Relaxed structures from a DFT study of Zn substituting for Cu at the Σ5 (310)[001] symmetric tilt grain boundary in θ-CuAl2

They can include metastable forms and reference structures, such as a clean host or a free molecule. Learned potentials proposed many of the starting structures, and made any amorphous part.

A periodic cell (Al112Cu55Zn), relaxed in r2SCAN with the first 28 atoms held:
168
Lattice="9.5995 0 0 -2.3999 9.4891 0 0 0 26.7024" pbc="T T T"
Cu 1.197 1.057 0
Cu 3.603 1.057 0
Cu 5.996 1.057 0
Cu 8.403 1.057 0
Al 0 3.394 0
Al 4.8 3.394 0
Al 2.4 5.23 0
Al 7.2 5.23 0
Al 0 6.384 0
Al 4.8 6.384 0
Al 2.4 8.301 0
Al 7.2 8.301 0
Al 0 8.804 1.514
Al 4.8 8.804 1.514
Al 2.4 2.554 1.641
Al 7.2 2.554 1.641
Cu -1.173 4.744 1.987
Cu 1.174 4.744 1.987
Cu 3.627 4.744 1.987
Cu 5.973 4.744 1.987
Cu -1.173 4.744 24.716
Cu 1.174 4.744 24.716
Cu 3.627 4.744 24.716
Cu 5.973 4.744 24.716
Al 2.4 2.554 25.062
Al 7.2 2.554 25.062
Al 0 8.804 25.188
Al 4.8 8.804 25.188
Al 0 0.732 2.243
Al 4.799 0.733 2.243
Al 2.397 6.949 2.272
Al 7.198 6.949 2.273
Al -0.007 3.117 3.518
Al 4.794 3.117 3.52
Al -0.005 6.305 3.614
Al 4.796 6.306 3.615
Cu -1.201 8.565 3.787
Cu 1.189 8.568 3.785
Cu 3.598 8.566 3.785
Cu 5.99 8.567 3.786
Al 2.395 1.311 4.078
Al 7.196 1.311 4.076
Al 2.396 4.496 4.214
Al 7.195 4.497 4.214
Al 2.381 6.939 5.366
Al 7.181 6.939 5.371
Al -0.009 0.598 5.462
Al 4.791 0.596 5.46
Cu 1.19 2.833 5.731
Cu 3.588 2.83 5.736
Cu 5.99 2.832 5.732
Cu 8.387 2.832 5.735
Al -0.023 5.076 5.996
Al 4.782 5.077 5.994
Al -0.02 8.296 6.044
Al 4.783 8.295 6.044
Al 2.377 1.201 7.299
Al 7.184 1.201 7.297
Al 2.378 4.417 7.34
Al 7.18 4.411 7.346
Cu -1.23 6.661 7.609
Cu 1.163 6.662 7.589
Cu 3.573 6.66 7.599
Cu 5.974 6.666 7.603
Al 2.37 8.894 7.879
Al 7.171 8.899 7.883
Al 4.78 2.543 7.969
Al -0.022 2.552 7.969
Al -0.039 4.992 9.122
Al 4.792 4.993 9.085
Al -0.04 8.179 9.263
Al 4.768 8.184 9.251
Cu 1.171 0.917 9.569
Cu 3.564 0.917 9.566
Cu 5.983 0.915 9.551
Cu 8.371 0.931 9.566
Al 2.348 3.159 9.695
Al 7.167 3.192 9.735
Al 2.34 6.423 9.78
Al 7.16 6.368 9.83
Al 4.794 2.489 11.059
Al -0.029 2.551 11.103
Al 2.377 8.761 11.116
Al 7.181 8.757 11.112
Cu 1.198 4.768 11.327
Cu 5.964 4.743 11.387
Cu 8.328 4.745 11.36
Zn 3.527 4.766 11.399
Al -0.027 6.95 11.71
Al 4.841 7.004 11.699
Al 7.186 0.681 11.841
Al 2.373 0.713 11.856
Al -0.004 4.407 13.346
Al -0.014 1.173 13.363
Al 4.783 1.178 13.38
Al 7.291 3.091 13.369
Al 4.803 4.011 13.388
Al 2.359 6.133 13.431
Al 7.152 6.093 13.358
Cu -1.227 8.427 13.359
Cu 1.177 8.448 13.358
Cu 3.576 8.425 13.358
Cu 5.986 8.432 13.374
Al 2.297 3.073 13.537
Al 2.371 0.638 14.905
Al 7.187 0.67 14.886
Al -0.037 6.941 15.007
Al 4.78 6.926 15.004
Cu 3.554 4.735 15.322
Cu 5.997 4.737 15.335
Cu 8.341 4.735 15.349
Cu 1.198 4.744 15.369
Al -0.028 2.538 15.619
Al 2.379 8.746 15.613
Al 7.172 8.749 15.616
Al 4.774 2.523 15.686
Al 2.381 6.361 16.883
Al 7.173 6.359 16.882
Al 2.371 3.172 16.978
Al 7.175 3.179 16.985
Cu 1.177 0.915 17.158
Cu 3.57 0.906 17.166
Cu 5.985 0.911 17.157
Cu 8.374 0.921 17.157
Al -0.021 8.169 17.448
Al 4.781 8.171 17.441
Al -0.028 4.985 17.583
Al 4.774 4.981 17.57
Al -0.013 2.547 18.74
Al 4.787 2.545 18.741
Al 2.381 8.879 18.832
Al 7.175 8.882 18.828
Cu 1.18 6.646 19.098
Cu 3.583 6.646 19.093
Cu 5.979 6.644 19.094
Cu -1.219 6.65 19.098
Al 2.383 1.19 19.419
Al 7.187 1.192 19.417
Al 2.388 4.402 19.358
Al 7.189 4.405 19.363
Al -0.014 5.069 20.707
Al 4.785 5.07 20.707
Al -0.009 8.279 20.657
Al 4.79 8.28 20.655
Cu 1.195 2.827 20.975
Cu 3.593 2.824 20.971
Cu 5.995 2.827 20.974
Cu 8.393 2.824 20.974
Al -0.003 0.591 21.243
Al 4.799 0.591 21.243
Al 2.389 6.93 21.33
Al 7.188 6.931 21.33
Al 2.4 4.493 22.488
Al 7.199 4.493 22.488
Al 2.396 1.303 22.627
Al 7.196 1.303 22.629
Cu -1.196 8.559 22.915
Cu 1.195 8.561 22.919
Cu 3.603 8.559 22.915
Cu 5.994 8.56 22.918
Al 0.001 6.301 23.085
Al 4.8 6.301 23.084
Al -0.002 3.116 23.187
Al 4.798 3.116 23.187
Al 2.4 6.945 24.431
Al 7.199 6.946 24.431
Al 0.002 0.726 24.458
Al 4.803 0.726 24.458

A periodic cell (Al112Cu55Zn), relaxed in r2SCAN with the first 28 atoms held:
168
Lattice="9.5995 0 0 -2.3999 9.4891 0 0 0 26.7024" pbc="T T T"
Cu 1.197 1.057 0
Cu 3.603 1.057 0
Cu 5.996 1.057 0
Cu 8.403 1.057 0
Al 0 3.394 0
Al 4.8 3.394 0
Al 2.4 5.23 0
Al 7.2 5.23 0
Al 0 6.384 0
Al 4.8 6.384 0
Al 2.4 8.301 0
Al 7.2 8.301 0
Al 0 8.804 1.514
Al 4.8 8.804 1.514
Al 2.4 2.554 1.641
Al 7.2 2.554 1.641
Cu -1.173 4.744 1.987
Cu 1.174 4.744 1.987
Cu 3.627 4.744 1.987
Cu 5.973 4.744 1.987
Cu -1.173 4.744 24.716
Cu 1.174 4.744 24.716
Cu 3.627 4.744 24.716
Cu 5.973 4.744 24.716
Al 2.4 2.554 25.062
Al 7.2 2.554 25.062
Al 0 8.804 25.188
Al 4.8 8.804 25.188
Al 0 0.729 2.244
Al 4.8 0.729 2.244
Al 2.399 6.947 2.273
Al 7.198 6.947 2.273
Al -0.004 3.115 3.516
Al 4.796 3.115 3.517
Al -0.003 6.303 3.617
Al 4.797 6.302 3.617
Cu -1.199 8.562 3.787
Cu 1.193 8.563 3.788
Cu 3.601 8.562 3.787
Cu 5.992 8.562 3.789
Al 2.4 1.307 4.076
Al 7.199 1.307 4.075
Al 2.398 4.496 4.214
Al 7.198 4.497 4.214
Al 2.386 6.934 5.376
Al 7.187 6.934 5.377
Al -0.005 0.594 5.461
Al 4.795 0.593 5.461
Cu 1.194 2.831 5.727
Cu 3.592 2.827 5.732
Cu 5.994 2.83 5.729
Cu 8.392 2.828 5.731
Al -0.015 5.075 5.998
Al 4.785 5.074 5.999
Al -0.014 8.283 6.049
Al 4.786 8.283 6.048
Al 2.386 1.197 7.289
Al 7.184 1.196 7.288
Al 2.384 4.408 7.341
Al 7.184 4.407 7.343
Cu 5.976 6.649 7.612
Cu -1.222 6.653 7.614
Cu 1.175 6.651 7.614
Cu 3.577 6.652 7.609
Al 2.374 8.887 7.878
Al 7.18 8.888 7.877
Al 4.785 2.549 7.965
Al -0.014 2.553 7.962
Al -0.035 4.986 9.132
Al 4.766 4.985 9.13
Al 4.774 8.185 9.248
Al -0.025 8.173 9.268
Cu 1.186 0.93 9.545
Cu 5.974 0.919 9.547
Cu 8.37 0.923 9.549
Cu 3.572 0.918 9.556
Al 2.37 3.18 9.721
Al 7.165 3.183 9.726
Al 2.366 6.357 9.825
Al 7.167 6.367 9.83
Al -0.032 2.536 11.057
Al 4.77 2.526 11.082
Al 2.373 8.747 11.103
Al 7.202 8.771 11.054
Cu 1.183 4.739 11.364
Cu 3.524 4.704 11.364
Cu 5.986 4.744 11.361
Cu 8.336 4.732 11.363
Al 4.684 6.898 11.638
Al -0.039 6.931 11.711
Al 2.377 0.674 11.832
Al 7.157 0.732 11.81
Al 0.003 1.222 13.355
Al 4.77 1.169 13.355
Al 2.381 3.094 13.36
Al 7.147 3.09 13.359
Al -0.036 4.215 13.354
Al 4.763 4.281 13.354
Al 7.194 6.018 13.352
Al 2.347 6.085 13.351
Cu -1.253 8.426 13.354
Cu 1.168 8.419 13.353
Cu 3.575 8.42 13.354
Zn 5.963 8.378 13.352
Al 2.375 0.671 14.876
Al 7.155 0.727 14.897
Al -0.043 6.93 14.995
Al 4.68 6.897 15.07
Cu 1.18 4.74 15.344
Cu 3.521 4.706 15.342
Cu 5.983 4.745 15.347
Cu 8.333 4.734 15.343
Al -0.035 2.538 15.65
Al 4.768 2.528 15.625
Al 2.369 8.748 15.606
Al 7.198 8.773 15.653
Al 2.362 6.356 16.883
Al 7.163 6.366 16.877
Al 2.365 3.18 16.987
Al 7.16 3.182 16.982
Cu 1.183 0.93 17.16
Cu 3.569 0.919 17.152
Cu 5.971 0.919 17.157
Cu 8.366 0.924 17.159
Al -0.022 8.175 17.438
Al 4.777 8.187 17.459
Al -0.038 4.987 17.575
Al 4.764 4.985 17.578
Al 4.784 2.55 18.739
Al -0.015 2.554 18.743
Al 2.37 8.886 18.828
Al 7.176 8.888 18.829
Cu 5.975 6.649 19.095
Cu -1.223 6.655 19.092
Cu 1.174 6.651 19.093
Cu 3.576 6.654 19.097
Al 2.383 1.197 19.416
Al 7.181 1.196 19.418
Al 2.385 4.409 19.364
Al 7.185 4.408 19.361
Al -0.018 5.074 20.706
Al 4.782 5.073 20.706
Al -0.013 8.284 20.655
Al 4.787 8.284 20.655
Cu 1.193 2.832 20.976
Cu 3.591 2.826 20.972
Cu 5.993 2.831 20.974
Cu 8.39 2.827 20.973
Al -0.003 0.595 21.242
Al 4.796 0.594 21.242
Al 2.384 6.933 21.33
Al 7.186 6.933 21.329
Al 2.398 4.496 22.488
Al 7.198 4.496 22.488
Al 2.395 1.305 22.627
Al 7.194 1.305 22.627
Cu -1.198 8.561 22.915
Cu 1.194 8.563 22.917
Cu 3.602 8.561 22.915
Cu 5.993 8.563 22.917
Al 0.001 6.303 23.084
Al 4.8 6.303 23.084
Al -0.003 3.117 23.187
Al 4.797 3.117 23.186
Al 2.399 6.947 24.43
Al 7.198 6.947 24.43
Al 0.002 0.727 24.458
Al 4.802 0.727 24.458

A periodic cell (Al112Cu55Zn), relaxed in r2SCAN with the first 28 atoms held:
168
Lattice="9.5995 0 0 -2.3999 9.4891 0 0 0 26.7024" pbc="T T T"
Cu 1.197 1.057 0
Cu 3.603 1.057 0
Cu 5.996 1.057 0
Cu 8.403 1.057 0
Al 0 3.394 0
Al 4.8 3.394 0
Al 2.4 5.23 0
Al 7.2 5.23 0
Al 0 6.384 0
Al 4.8 6.384 0
Al 2.4 8.301 0
Al 7.2 8.301 0
Al 0 8.804 1.514
Al 4.8 8.804 1.514
Al 2.4 2.554 1.641
Al 7.2 2.554 1.641
Cu -1.173 4.744 1.987
Cu 1.174 4.744 1.987
Cu 3.627 4.744 1.987
Cu 5.973 4.744 1.987
Cu -1.173 4.744 24.716
Cu 1.174 4.744 24.716
Cu 3.627 4.744 24.716
Cu 5.973 4.744 24.716
Al 2.4 2.554 25.062
Al 7.2 2.554 25.062
Al 0 8.804 25.188
Al 4.8 8.804 25.188
Al 0 0.733 2.243
Al 4.802 0.735 2.242
Al 7.203 6.948 2.272
Al 2.404 6.952 2.272
Al -0.003 3.116 3.514
Al 4.807 3.119 3.52
Al -0.002 6.311 3.605
Al 4.803 6.308 3.612
Cu -1.192 8.566 3.784
Cu 1.199 8.573 3.786
Cu 3.608 8.57 3.787
Cu 6 8.565 3.784
Al 2.41 1.313 4.076
Al 7.211 1.312 4.075
Al 2.403 4.501 4.204
Al 7.203 4.497 4.213
Al 2.398 6.949 5.363
Al 7.198 6.94 5.376
Al 0.005 0.6 5.454
Al 4.807 0.599 5.466
Cu 1.203 2.834 5.713
Cu 3.611 2.838 5.736
Cu 6.011 2.833 5.736
Cu 8.402 2.835 5.742
Al -0.022 5.09 5.985
Al 4.823 5.088 5.994
Al -0.003 8.304 6.043
Al 4.81 8.294 6.044
Al 2.393 4.498 7.207
Al 2.406 1.215 7.291
Al 7.205 1.193 7.298
Al 7.198 4.412 7.361
Cu -1.201 6.66 7.613
Cu 1.192 6.693 7.59
Cu 3.609 6.672 7.595
Cu 6.001 6.653 7.613
Al 2.408 8.895 7.895
Al 7.184 8.885 7.871
Al 0.007 2.56 7.962
Al 4.816 2.564 7.977
Al 0.003 5.01 9.133
Al 4.8 5.029 9.187
Al 4.793 8.149 9.29
Al -0.009 8.169 9.271
Cu 1.184 0.898 9.522
Al 2.395 3.29 9.514
Cu 5.999 0.904 9.565
Cu 8.38 0.922 9.563
Cu 3.584 0.957 9.572
Al 7.222 3.213 9.724
Al 7.2 6.339 9.841
Al 2.419 6.35 9.794
Al -0.01 2.545 11.009
Al 4.904 2.599 10.995
Al 2.417 8.713 11.096
Al 7.068 8.706 11.085
Cu 1.288 4.803 11.3
Cu 8.374 4.712 11.414
Cu 5.99 4.755 11.388
Al 2.328 0.272 11.713
Al 4.68 6.838 11.743
Al -0.012 6.878 11.694
Al 7.136 0.745 11.88
Zn 2.54 2.814 11.951
Al 4.451 4.326 13.165
Al 0.045 1.151 13.344
Al 4.599 1.175 13.323
Al 7.044 3.196 13.326
Al 0.128 4.022 13.316
Al 7.125 6.09 13.323
Cu 5.924 8.445 13.337
Al 2.287 6.082 13.384
Cu -1.291 8.341 13.356
Cu 1.157 8.359 13.376
Cu 3.539 8.436 13.353
Al 2.379 2.84 14.378
Al 7.141 0.727 14.827
Al 2.336 0.31 15.021
Al -0.089 6.887 15.027
Al 4.768 6.939 14.987
Cu 5.95 4.72 15.222
Cu 8.31 4.692 15.246
Cu 1.143 4.758 15.404
Cu 3.537 4.784 15.386
Al 4.802 2.534 15.619
Al 2.406 8.722 15.617
Al 7.069 8.715 15.621
Al -0.08 2.518 15.675
Al 7.147 6.313 16.846
Al 2.347 6.37 16.913
Al 7.138 3.206 16.952
Cu 5.96 0.924 17.13
Cu 8.341 0.917 17.149
Al 2.353 3.195 17.102
Cu 1.151 0.894 17.187
Cu 3.559 0.911 17.183
Al 4.756 8.173 17.45
Al -0.036 8.159 17.456
Al -0.071 4.975 17.581
Al 4.768 4.989 17.56
Al 4.776 2.549 18.737
Al -0.038 2.535 18.752
Al 2.365 8.878 18.83
Al 7.145 8.87 18.832
Cu -1.242 6.641 19.081
Cu 1.156 6.647 19.119
Cu 5.962 6.635 19.081
Cu 3.566 6.653 19.107
Al 7.17 4.394 19.347
Al 2.37 1.182 19.435
Al 7.162 1.187 19.409
Al 2.371 4.438 19.426
Al -0.047 5.068 20.715
Al 4.783 5.072 20.708
Al -0.026 8.272 20.665
Al 4.78 8.281 20.651
Cu 1.181 2.825 20.984
Cu 3.583 2.823 20.976
Cu 5.983 2.826 20.972
Cu 8.377 2.819 20.972
Al -0.01 0.585 21.24
Al 4.788 0.59 21.245
Al 2.377 6.931 21.34
Al 7.173 6.925 21.325
Al 2.393 4.489 22.496
Al 7.193 4.49 22.491
Al 2.386 1.299 22.628
Al 7.189 1.301 22.629
Cu -1.204 8.555 22.916
Cu 1.19 8.562 22.925
Cu 3.598 8.559 22.914
Cu 5.988 8.559 22.916
Al -0.003 6.302 23.089
Al 4.8 6.3 23.086
Al -0.011 3.115 23.191
Al 4.792 3.115 23.188
Al 2.398 6.945 24.432
Al 7.194 6.945 24.431
Al -0.001 0.724 24.458
Al 4.801 0.727 24.461

A slab (Al112Cu55Zn), relaxed in r2SCAN with the first 28 atoms held:
168
Lattice="9.5995 0 0 -2.3999 9.4891 0 0 0 38.23" pbc="T T F"
Cu -1.171 4.779 16.171
Cu 1.175 4.779 16.171
Cu 3.628 4.779 16.171
Cu 5.974 4.779 16.171
Al 2.402 2.585 16.505
Al 7.201 2.585 16.505
Al 0.002 8.845 16.641
Al 4.801 8.845 16.641
Al 0.002 6.408 18.136
Al 4.801 6.408 18.136
Cu 1.198 1.093 18.152
Cu 3.605 1.093 18.152
Cu 5.998 1.093 18.152
Cu 8.405 1.093 18.152
Al 0.002 3.423 18.158
Al 4.801 3.423 18.158
Al 2.402 5.254 18.166
Al 7.201 5.254 18.166
Al 2.402 8.339 18.163
Al 7.201 8.339 18.163
Al 0.002 8.835 19.67
Al 4.801 8.835 19.67
Al 2.402 2.576 19.808
Al 7.201 2.576 19.808
Cu -1.171 4.767 20.154
Cu 1.176 4.767 20.154
Cu 3.628 4.767 20.154
Cu 5.975 4.767 20.154
Zn 3.584 4.745 6.415
Al 2.423 0.117 6.512
Al 7.212 0.188 6.518
Al 0.038 6.904 6.588
Al 4.912 6.974 6.599
Cu -1.185 4.748 6.785
Cu 1.207 4.741 6.771
Cu 5.968 4.743 6.787
Al 2.43 8.746 7.146
Al 7.212 8.771 7.14
Al 0.007 2.62 7.181
Al 4.831 2.593 7.189
Al 2.411 3.22 8.34
Al 2.416 6.324 8.292
Al 7.213 6.337 8.278
Al 7.206 3.221 8.352
Cu 1.214 0.978 8.621
Cu 3.603 0.987 8.613
Cu 6.016 0.974 8.642
Cu 8.407 0.986 8.632
Al 0.028 5.059 9.009
Al 4.8 5.07 9.004
Al 0.011 8.25 8.974
Al 4.808 8.26 8.991
Al 0.003 2.609 10.168
Al 4.804 2.613 10.162
Al 2.403 8.934 10.278
Al 7.214 8.932 10.278
Cu -1.191 6.692 10.537
Cu 3.608 6.698 10.548
Cu 6.014 6.695 10.539
Cu 1.211 6.702 10.552
Al 7.205 4.45 10.764
Al 2.411 4.454 10.751
Al 2.408 1.23 10.873
Al 7.207 1.228 10.886
Al 0.003 5.128 12.143
Al 4.806 5.129 12.143
Al 0.005 8.327 12.112
Al 4.809 8.323 12.117
Cu 1.204 2.887 12.399
Cu 3.599 2.89 12.398
Cu 6.001 2.887 12.401
Cu 8.401 2.887 12.404
Al 0.002 0.638 12.688
Al 4.801 0.639 12.688
Al 2.408 6.976 12.78
Al 7.209 6.974 12.774
Al 2.397 4.543 13.941
Al 7.198 4.543 13.941
Al 2.4 1.352 14.06
Al 7.201 1.35 14.061
Cu -1.194 8.602 14.367
Cu 1.199 8.603 14.368
Cu 3.604 8.603 14.369
Cu 5.999 8.6 14.369
Al 0.002 6.34 14.542
Al 4.8 6.339 14.54
Al 0.002 3.156 14.628
Al 4.799 3.158 14.625
Al -0.001 0.77 15.909
Al 4.798 0.772 15.909
Al 2.4 6.984 15.892
Al 7.2 6.985 15.893
Al 0.001 0.748 20.407
Al 4.801 0.748 20.407
Al 2.401 6.972 20.433
Al 7.201 6.971 20.433
Al 0.004 3.138 21.677
Al 4.804 3.138 21.677
Al 0.002 6.32 21.792
Al 4.801 6.32 21.791
Cu -1.194 8.58 21.954
Cu 1.199 8.58 21.957
Cu 3.606 8.58 21.954
Cu 5.999 8.58 21.956
Al 2.403 1.327 22.244
Al 7.202 1.327 22.243
Al 2.401 4.529 22.381
Al 7.201 4.529 22.381
Al 0.005 0.616 23.631
Al 4.805 0.616 23.631
Al 2.408 6.954 23.566
Al 7.208 6.954 23.566
Cu 1.207 2.859 23.894
Cu 3.603 2.862 23.894
Cu 6.006 2.859 23.895
Cu 8.403 2.861 23.893
Al 0.005 5.106 24.184
Al 4.805 5.107 24.184
Al 0.003 8.297 24.217
Al 4.803 8.297 24.217
Al 2.409 1.218 25.434
Al 7.209 1.218 25.434
Al 2.407 4.424 25.537
Al 7.206 4.424 25.536
Cu -1.19 6.674 25.814
Cu 1.208 6.673 25.81
Cu 3.61 6.673 25.814
Cu 6.008 6.674 25.809
Al 0.008 2.601 26.124
Al 4.807 2.601 26.124
Al 2.41 8.913 26.05
Al 7.209 8.913 26.05
Al 0.01 5.011 27.339
Al 4.811 5.011 27.339
Al 0.013 8.228 27.452
Al 4.813 8.228 27.452
Cu 1.215 0.976 27.673
Cu 3.607 0.976 27.671
Cu 6.015 0.976 27.673
Cu 8.407 0.976 27.671
Al 2.407 3.209 27.945
Al 7.207 3.21 27.944
Al 2.407 6.375 28.048
Al 7.207 6.375 28.048
Al 0.007 2.524 29.247
Al 4.807 2.524 29.247
Al 2.413 8.835 29.192
Al 7.213 8.835 29.192
Cu -1.187 4.746 29.589
Cu 1.203 4.746 29.588
Cu 3.613 4.746 29.589
Cu 6.003 4.746 29.588
Al 2.411 0.628 29.933
Al 7.211 0.628 29.933
Al 0.007 6.981 29.866
Al 4.807 6.981 29.867
Al 2.407 6.386 31.03
Al 7.207 6.385 31.031
Al 2.412 3.049 31.089
Al 7.211 3.049 31.089
Cu -1.202 8.518 31.423
Cu 1.219 8.518 31.422
Cu 3.598 8.519 31.423
Cu 6.019 8.518 31.422
Al 0.008 1.197 31.633
Al 4.807 1.197 31.632
Al 0.013 3.913 31.705
Al 4.812 3.912 31.705

A slab (Al112Cu55Zn), relaxed in r2SCAN with the first 28 atoms held:
168
Lattice="9.5995 0 0 -2.3999 9.4891 0 0 0 38.23" pbc="T T F"
Cu -1.171 4.779 16.171
Cu 1.175 4.779 16.171
Cu 3.628 4.779 16.171
Cu 5.974 4.779 16.171
Al 2.402 2.585 16.505
Al 7.201 2.585 16.505
Al 0.002 8.845 16.641
Al 4.801 8.845 16.641
Al 0.002 6.408 18.136
Al 4.801 6.408 18.136
Cu 1.198 1.093 18.152
Cu 3.605 1.093 18.152
Cu 5.998 1.093 18.152
Cu 8.405 1.093 18.152
Al 0.002 3.423 18.158
Al 4.801 3.423 18.158
Al 2.402 5.254 18.166
Al 7.201 5.254 18.166
Al 2.402 8.339 18.163
Al 7.201 8.339 18.163
Al 0.002 8.835 19.67
Al 4.801 8.835 19.67
Al 2.402 2.576 19.808
Al 7.201 2.576 19.808
Cu -1.171 4.767 20.154
Cu 1.176 4.767 20.154
Cu 3.628 4.767 20.154
Cu 5.975 4.767 20.154
Al 2.411 0.142 6.515
Al 7.21 0.142 6.515
Al 0.008 6.917 6.587
Al 4.808 6.917 6.587
Cu -1.178 4.748 6.787
Cu 1.201 4.749 6.785
Cu 3.621 4.748 6.787
Cu 6.001 4.75 6.785
Al 2.412 8.762 7.137
Al 7.212 8.763 7.137
Al 0.011 2.617 7.18
Al 4.811 2.617 7.181
Al 2.409 3.215 8.344
Al 7.209 3.215 8.345
Al 2.412 6.341 8.284
Al 7.212 6.342 8.284
Cu 1.214 0.979 8.625
Cu 3.604 0.979 8.625
Cu 6.013 0.979 8.625
Cu 8.404 0.979 8.625
Al 0.016 5.066 9.018
Al 4.816 5.066 9.019
Al 0.011 8.247 8.973
Al 4.811 8.247 8.973
Al 0.003 2.604 10.165
Al 4.803 2.604 10.165
Al 2.41 8.931 10.274
Al 7.21 8.931 10.274
Cu -1.19 6.698 10.545
Cu 1.216 6.698 10.545
Cu 3.61 6.697 10.545
Cu 6.016 6.698 10.546
Al 2.412 4.451 10.756
Al 7.211 4.451 10.756
Al 2.405 1.225 10.878
Al 7.205 1.225 10.878
Al 0.007 5.127 12.14
Al 4.806 5.128 12.14
Al 0.008 8.324 12.114
Al 4.808 8.324 12.114
Cu 1.205 2.885 12.398
Cu 3.602 2.886 12.402
Cu 6.005 2.885 12.399
Cu 8.402 2.886 12.402
Al 0.004 0.638 12.688
Al 4.804 0.638 12.688
Al 2.411 6.974 12.776
Al 7.211 6.974 12.777
Al 2.4 4.54 13.942
Al 7.199 4.539 13.942
Al 2.403 1.351 14.064
Al 7.202 1.351 14.064
Cu -1.194 8.602 14.368
Cu 1.201 8.6 14.367
Cu 3.606 8.602 14.369
Cu 6.001 8.6 14.367
Al 0.002 6.338 14.539
Al 4.802 6.338 14.539
Al 0.002 3.156 14.627
Al 4.802 3.155 14.627
Al -0.001 0.77 15.908
Al 4.799 0.77 15.908
Al 2.401 6.984 15.892
Al 7.201 6.984 15.892
Al 0.001 0.75 20.407
Al 4.8 0.751 20.407
Al 2.4 6.973 20.434
Al 7.2 6.973 20.435
Al 0.003 3.14 21.679
Al 4.804 3.14 21.68
Al 0.001 6.322 21.791
Al 4.801 6.322 21.793
Cu -1.194 8.583 21.955
Cu 1.197 8.584 21.956
Cu 3.605 8.584 21.952
Cu 5.998 8.585 21.957
Al 2.401 1.331 22.246
Al 7.201 1.331 22.247
Al 2.4 4.532 22.382
Al 7.199 4.531 22.382
Al 0.004 0.621 23.632
Al 4.803 0.619 23.631
Al 2.405 6.959 23.563
Al 7.205 6.96 23.564
Cu 1.204 2.863 23.896
Cu 3.602 2.865 23.897
Cu 6.004 2.862 23.898
Cu 8.401 2.867 23.899
Al 0 5.11 24.184
Al 4.803 5.111 24.186
Al 0 8.306 24.217
Al 4.801 8.305 24.215
Al 2.407 1.224 25.439
Al 7.21 1.221 25.437
Al 2.403 4.433 25.533
Al 7.205 4.426 25.543
Cu -1.195 6.679 25.815
Cu 1.199 6.682 25.798
Cu 3.606 6.681 25.815
Cu 6.008 6.688 25.808
Al 0.006 2.609 26.129
Al 4.806 2.602 26.129
Al 2.407 8.919 26.051
Al 7.206 8.922 26.053
Al 0.011 5.018 27.347
Al 4.829 5.017 27.306
Al 0.008 8.234 27.451
Al 4.81 8.23 27.457
Cu 1.211 0.974 27.682
Cu 3.607 0.983 27.682
Cu 6.018 0.971 27.672
Cu 8.406 0.985 27.68
Al 2.391 3.193 27.92
Al 7.2 3.218 27.962
Al 2.374 6.425 28.028
Al 7.199 6.385 28.057
Al 7.21 8.847 29.21
Al 2.412 8.851 29.219
Al 0.012 2.545 29.254
Al 4.838 2.467 29.287
Cu -1.189 4.764 29.598
Cu 1.221 4.759 29.599
Zn 3.614 4.752 29.643
Cu 5.987 4.753 29.617
Al 7.212 0.638 29.947
Al 2.406 0.655 29.943
Al 0 7.003 29.866
Al 4.823 7.047 29.895
Al 7.207 6.408 31.041
Al 7.231 3.051 31.094
Al 2.367 6.438 31.082
Al 2.379 3.018 31.214
Cu -1.205 8.543 31.437
Cu 1.203 8.546 31.44
Cu 3.599 8.524 31.458
Cu 6.025 8.552 31.46
Al 0.003 1.231 31.65
Al 4.826 1.173 31.68
Al 0.007 3.964 31.716
Al 4.831 3.836 31.793
